Computed values

DFT-PBEsol run on D019 Ti₃Sn (space group P6₃/mmc), neutral Sn antisite on the Ti site (SnTi), 24 atoms per supercell finished: mean density of states in a window of roughly ±0.4 eV centred on EF = 1.135 states/eV per atom
DFT-PBEsol run on Si7C (space group P3m1) finished: mean density of states in a window of roughly ±0.4 eV centred on EF = 0.100 states/eV per atom
LAK run on Ga₆N₅P (space group P3m1), O substitutional on N (ON) (site 3 of 5), with 20% oxygen finished: mean density of states in a window of roughly ±0.4 eV centred on EF = 0.108 states/eV per atom
DFT-r2SCAN run on iron nickel boride (FeNiB) (space group Ima2), neutral B antisite on the Ni site (BNi), 24 atoms per supercell finished: mean density of states in a window of roughly ±0.4 eV centred on EF = 0.489 states/eV per atom, spin polarisation in the vicinity of the Fermi level = -45.28 %, M_tot per cell = 19.15 μ_B, highest spin moment of any atom = 2.447 μ_B
rSCAN run on titanium tantalum silicide (TiTaSi₄) (space group P2₁/m) finished: mean density of states in a window of roughly ±0.4 eV centred on EF = 0.381 states/eV per atom
DFT-r2SCAN run on zirconium nitride (Zr₂N) (space group P4₂/mnm), O substitutional on N (ON), 1/8 substitution finished: mean density of states in a window of roughly ±0.4 eV centred on EF = 0.453 states/eV per atom
DFT (LDA) run on Co₄GeSi₃ (space group Pm) finished: mean density of states in a window of roughly ±0.4 eV centred on EF = 0.571 states/eV per atom, highest spin moment of any atom = 0.000 μ_B
DFT (LDA) run on SnPb2SiGe4 (space group Amm2), neutral Pb-on-Si antisite, 32-atom cell finished: mean density of states in a window of roughly ±0.4 eV centred on EF = 0.142 states/eV per atom
DFT-r2SCAN run on MoSiC₂ (space group P6₃mc) finished: mean density of states in a window of roughly ±0.4 eV centred on EF = 0.472 states/eV per atom
WC run on Sn₂PbSi₂Ge₅ (space group C2) finished: mean density of states in a window of roughly ±0.4 eV centred on EF = 0.052 states/eV per atom
DFT-PBE run on titanium molybdenum nitride (TiMo₃N₄) (space group P6̄m2), Bi substitutional on Mo (BiMo) (site 2 of 2), 1/12 substitution finished: mean density of states in a window of roughly ±0.4 eV centred on EF = 0.427 states/eV per atom
DFT-PBEsol run on scandium titanium nitride (Sc₃TiN₄) (space group Pm3̄m) finished: mean density of states in a window of roughly ±0.4 eV centred on EF = 0.161 states/eV per atom
DFT-PBE run on Rh (space group Fm-3m) finished: mean density of states in a window of roughly ±0.4 eV centred on EF = 1.348 states/eV per atom
DFT-PBE run on IrCoAl4 (space group P4/mmm), neutral Al vacancy, 24-atom cell finished: mean density of states in a window of roughly ±0.4 eV centred on EF = 0.385 states/eV per atom
DFT-r2SCAN run on B2 IrAl (space group Pm3̄m), Ge substitutional on Al (GeAl), with 12.5% germanium (remark: doubtful) finished: mean density of states in a window of roughly ±0.4 eV centred on EF = 0.403 states/eV per atom
DFT-PBEsol run on W₃GeSi₅ (space group Fmm2), In substitutional on Si (InSi) (next to 1 Ge, 4 Si and 5 W), with 20% indium finished: mean density of states in a window of roughly ±0.4 eV centred on EF = 0.284 states/eV per atom